Computed values

Within HISS, oxygen vacancy with incorporated chlorine near the interface between amorphous HfO$_2$ and the amorphous In$_2$O$_3$ beneath it (1.0 angstroms inside the HfO$_2$ (amorphous) from interface 1) (remark: one site in one model; a lower structure may be missing; includes a wider rearrangement of the stack; not checked against measurements) is found to have an E$_{bind}$ of Cl (isolated-atom reference, positive = stable against loss of the atom), E$_F$ at the amorphous In$_2$O$_3$ VBM of 3.57 eV.